| compound | space group | case | theory | remark | result |
|---|---|---|---|---|---|
| MoP | P-6m2 | Si diffusing by the vacancy mechanism, substitutional on the Mo site, paired with V_Mo | PBEsol on r2SCAN geometries | the same calculation in r2SCAN missed its lab check; a structure wasn't relaxed in its final electronic state | activation energy for diffusion with a frozen-in vacancy concentration 3.21 eV |
| H diffusion along the coherent interface of Rh(111) with Ru(0001) | - | 1:1 surface unit cells, twist angle 0°, in-plane strain in Ru of -0.6% and -0.6% | RPBE | the same calculation in r2SCAN missed its lab check; an idealized interface | H interstitial migration barrier along [-101] 0.34 eV; H interstitial migration barrier along [1-21] 0.34 eV |
| gaseous SiH3(CH2tBu) | - | name: (neopentyl)silane | G0W0@ωB97X-D3(BJ)//ωB97X-D3(BJ) | - | electron binding energy of occupied level 1, numbered downward from the highest with degenerate levels taken together 10.8 eV; electron binding energy of occupied level 2, numbered downward from the highest with degenerate levels taken together 11.6 eV; electron binding energy of occupied level 3, numbered downward from the highest with degenerate levels taken together 12.2 eV; electron binding energy of occupied level 4, numbered downward from the highest with degenerate levels taken together 12.4 eV; electron binding energy of occupied level 5, numbered downward from the highest with degenerate levels taken together 12.5 eV; electron binding energy of occupied level 6, numbered downward from the highest with degenerate levels taken together 13.2 eV |
| O-vacancy defect near the interface of an amorphous La2O3 film on amorphous SiO2 | - | 2.4 Å from interface 1 on the amorphous La2O3 side | r2SCAN meta-GGA | one site in one model; the glass itself may hold the carrier; the same calculation in HSE06 missed its lab check | trap energy ET − EV for the +1/0 transition, with respect to the a-La2O3 valence band 3.18 eV |
| monoclinic ZrO2 | - | complex formed by a H interstitial defect and Zr-site Sr, q = -1 | r2SCAN meta-GGA | - | Bader charge of one O atom 1.0 Å from the defect center -1.38 e; Bader charge of one O atom 2.1 Å from the defect center -1.28 e; Bader charge of one O atom 2.4 Å from the defect center -1.29 e; Bader charge of one O atom 2.5 Å from the defect center -1.35 e; average Bader charge of 2 Zr atoms 2.6 Å from the defect center 2.64 e; Bader charge of one O atom 2.8 Å from the defect center -1.37 e |
| tetragonal (P42/nmc) Hf0.5Zr0.5O2 with Er on 6.25% of the cation sites and compensating vacancies on 1.56% of the O sites | - | clamped to the polar phase's (111) plane at 0% biaxial strain, in its own lowest orientation, one quasi-random Hf15Zr15Er2O63 cell | DFT-LDA | the same calculation in r2SCAN+rVV10 missed its lab check | relative energy with respect to the ferroelectric Pca2_1 film 6.2 meV per formula unit |
| clean Ge(100)-p(2×2) surface with asymmetric dimers | - | Cl atom (bonded to Ge of the surface) of the adsorbed product of the step SiCl3* → SiCl2* + Cl* (earlier: Si2Cl6 dissociates at its bond to SiCl3; SiCl3 = trichlorosilyl), adsorbate coverage of 0.78 per nm² | HSE06 ΔSCF on r2SCAN+rVV10 geometries | not checked against measurements; the product may have lower forms | chemical shift ΔEb of the chlorine 2p3/2 binding energy relative to chlorine bonded to silicon in Si2Cl6 vapour -3.45 eV |
| amorphous Ga-Zn oxide (Ga:Zn = 2:1) | - | Ga atom (neighbours O at 1.85, 1.88 and 1.92 Å; H at 1.59 Å; nearest metal Ga at 3.16 Å; 1.59 Å from the defect) at an O vacancy holding one H (charge +1; as H on metal; the missing O was bonded to 2 Ga and 1 Zn; nearest metals Ga at 1.6 Å, Zn at 2.4 Å, Ga at 2.4 Å, Ga at 3.1 Å and Ga at 3.1 Å) | r2SCAN meta-GGA | such values missed their lab check; a learned potential made the glass | ⁷¹Ga quadrupole coupling constant (C_Q) 18.6 MHz; asymmetry ηQ of the quadrupole coupling tensor 0.86 |
| SiO2(101) (α-cristobalite, 4.9 single silanols/nm²) | - | band of the Si-O stretch of OH bonded to Mg and Si (one mode per cell) at the reacting site after the step Mg-O-H* + Hf(NMe2)4 → Mg-O-Hf(NMe2)3* + HNMe2 (earlier: MgCp2 binds at O-H and loses Cp as CpH, then H2O replaces the grafted group's Cp with OH, releasing CpH), 1.6 nm² surface cell | r2SCAN+rVV10 | the product may have lower forms | mean bond length ⟨r⟩ of the stretching bonds 1.668 Å; Cartesian spring constant between the bonded atoms along the internuclear axis 20.5 eV/Å² |
| a bilayer of ZrSSe (Se-Zr-S from the bottom) on SnS2 midway between AbC AcB and AbC BaC stacking | - | sites lettered from the bottom, anions in capitals, strained to a common lattice | HSE06-D3(BJ) on r2SCAN+rVV10 geometries | not checked against measurements | change in electrostatic potential from the bottom vacuum to the top vacuum 28.6 mV |
| regular Si-O bond near the o-HfO2(100)/a-SiO2 interface | - | 0.6 Å into the amorphous SiO2 from interface 1, total charge 0, reaction: Si-O + H2 → Si-H + H-O | r2SCAN meta-GGA | one path at one site in one model; may include a change elsewhere in the stack; only H's modes are counted; not checked against measurements | zero-point energy correction to the forward activation energy, with hydrogen 0.132 eV; ZPE correction to Ea,fwd with D in place of H 0.094 eV; zero-point energy correction to the reverse barrier for hydrogen -0.101 eV; ΔZPE of the reverse barrier with deuterium -0.071 eV; ZPE correction to the reaction energy (H) 0.233 eV; ZPE correction to ΔE_rxn with D in place of H 0.165 eV |
| β-Si3N4 | P63/m | Sc on Si's site, charge 0, spin 1/2, about Cs symmetry, nucleus: Sc with 4 N at 1.97 to 2.06 Å, part of the defect, 2.06 Å from the atom with the most spin | PBEsol on HSE06 geometries | transition-metal guests' couplings missed their lab check | Fermi contact hyperfine coupling of ⁴⁵Sc -12.3 MHz; (A∥ − a_iso)/2 for the ⁴⁵Sc nucleus 1.65 MHz |